FeCr2Cl6 [Pnnm] by r2SCAN+U -> degree of spin polarisation of a current flowing in the best direction 0.0 %, maximum altermagnetic splitting ΔE_max 0.00 eV, avg. altermagnetic splitting ΔE_avg 0.000 eV, altermagnetic (AM) stabilisation energy ΔE = min(E_non-AM) − min(EAM) -6.9 meV per magnetic atom
CuFeON(CN)5 [I4mm] by r2SCAN meta-GGA -> degree of spin polarisation of a current flowing in the best direction 0.0 %, maximum altermagnetic splitting ΔE_max 0.00 eV, avg. altermagnetic splitting ΔE_avg 0.000 eV
Mn₃O₂F₄ [#136] by r2SCAN+U -> degree of spin polarisation of a current flowing in the best direction 0.0 %, maximum altermagnetic splitting ΔE_max 0.00 eV, avg. altermagnetic splitting ΔE_avg 0.000 eV, altermagnetic (AM) stabilisation energy ΔE = min(E_non-AM) − min(EAM) -18.7 meV per magnetic atom
K₂TaTcN₄ [#4] by r2SCAN+rVV10 -> degree of spin polarisation of a current flowing in the best direction 0.0 %, maximum altermagnetic splitting ΔE_max 0.00 eV, avg. altermagnetic splitting ΔE_avg 0.000 eV, altermagnetic (AM) stabilisation energy ΔE = min(E_non-AM) − min(EAM) -1.7 meV per magnetic atom
Cu₂WCl₆ [#14] by r2SCAN meta-GGA -> degree of spin polarisation of a current flowing in the best direction 0.0 %, maximum altermagnetic splitting ΔE_max 0.00 eV, avg. altermagnetic splitting ΔE_avg 0.000 eV, altermagnetic (AM) stabilisation energy ΔE = min(E_non-AM) − min(EAM) -12.9 meV per magnetic atom
β-chromium phosphate by r2SCAN+U -> degree of spin polarisation of a current flowing in the best direction 0.0 %, maximum altermagnetic splitting ΔE_max 0.00 eV, avg. altermagnetic splitting ΔE_avg 0.000 eV, altermagnetic (AM) stabilisation energy ΔE = min(E_non-AM) − min(EAM) -0.2 meV per magnetic atom
RbCuCl₃ (rubidium copper trichloride) [#60] by r2SCAN meta-GGA -> degree of spin polarisation of a current flowing in the best direction 0.0 %, maximum altermagnetic splitting ΔE_max 0.00 eV, avg. altermagnetic splitting ΔE_avg 0.000 eV, altermagnetic (AM) stabilisation energy ΔE = min(E_non-AM) − min(EAM) -0.2 meV per magnetic atom
CsMnFeF₆ [#74] by r2SCAN+U -> degree of spin polarisation of a current flowing in the best direction 0.0 %, maximum altermagnetic splitting ΔE_max 0.00 eV, avg. altermagnetic splitting ΔE_avg 0.000 eV, altermagnetic (AM) stabilisation energy ΔE = min(E_non-AM) − min(EAM) -9.0 meV per magnetic atom
V₃O₅ (trivanadium pentoxide) [#9] by r2SCAN+U -> degree of spin polarisation of a current flowing in the best direction 0.0 %, maximum altermagnetic splitting ΔE_max 0.00 eV, avg. altermagnetic splitting ΔE_avg 0.000 eV
TlTiF₄ [#15] by r2SCAN+rVV10 -> degree of spin polarisation of a current flowing in the best direction 0.0 %, maximum altermagnetic splitting ΔE_max 0.00 eV, avg. altermagnetic splitting ΔE_avg 0.000 eV, altermagnetic (AM) stabilisation energy ΔE = min(E_non-AM) − min(EAM) -2.6 meV per magnetic atom
Sr₂CuO₂(CO₃) [#113] by r2SCAN meta-GGA -> degree of spin polarisation of a current flowing in the best direction 0.0 %, maximum altermagnetic splitting ΔE_max 0.00 eV, avg. altermagnetic splitting ΔE_avg 0.000 eV, altermagnetic (AM) stabilisation energy ΔE = min(E_non-AM) − min(EAM) -0.4 meV per magnetic atom
CsVO₂ [#122] by r2SCAN+rVV10 -> degree of spin polarisation of a current flowing in the best direction 0.0 %, maximum altermagnetic splitting ΔE_max 0.00 eV, avg. altermagnetic splitting ΔE_avg 0.000 eV, altermagnetic (AM) stabilisation energy ΔE = min(E_non-AM) − min(EAM) -27.4 meV per magnetic atom